MgHg2STe2 (Cm), substitutional Se on the Te site (next to 3 Hg and 1 Mg), 1-in-12 replacement by MACE-MPA-0 (machine-learned potential) → substitution energy -0.16 eV
Y2Pt3CuGa4 (C222), Lu substituting for Y, 1 in 6 by GGA-PBEsol → substitution energy 0.34 eV
stannite copper cadmium tin sulphide (I-42m), substitutional Bi on the Cd site, 1-in-4 replacement by LDA (remark: doubtful: it includes the strain energy of another functional's geometry) → substitution energy 2.04 eV
dipalladium silicide (Pd2Si) (P31m), substitutional Sn on the Si site (site 2 of 2), 1-in-9 replacement by r²SCAN → substitution energy 0.46 eV
CaHf3N4 (P6_3/mmc), substitutional Nb on the Ca site, 1-in-6 replacement by r²SCAN → substitution energy 1.81 eV
Hf6GeAs2 (P31m), Nb substituting for Hf (12-fold site), 1 in 18 by MACE-MPA-0 (machine-learned potential) → substitution energy 0.09 eV
Ca3LaTi4O12 (Pm), substitutional vanadium on the Ti site (site 2 of 2), 1-in-8 replacement by r²SCAN+D3(BJ)-ATM (remark: doubtful: it includes the strain energy of another functional's geometry) → substitution energy 1.48 eV
SrPdAg4 (F-43m), substitutional La on the Sr site, 1-in-4 replacement by r²SCAN → substitution energy -0.72 eV
W2SSe3 (P3m1), Mo substituting for W (site 4 of 4), 1 in 12 by optPBE-vdW (remark: doubtful: it includes the strain energy of another functional's geometry) → substitution energy -0.42 eV
Ca2ScRh7P3 (I-4m2), substitutional Ti on the Ca site, 1-in-4 replacement by MS-B86bl (remark: doubtful: it includes the strain energy of another functional's geometry) → substitution energy 0.39 eV
low-temperature orthorhombic lanthanum copper oxide, substitutional Sr on the La site, 1-in-8 replacement by PET-OMat-S (machine-learned potential) → substitution energy 2.22 eV
Sc2CuSe (P2_1/m), substitutional Te on the Se site, 1-in-8 replacement by BEEF-vdW (remark: doubtful: it includes the strain energy of another functional's geometry) → substitution energy 1.33 eV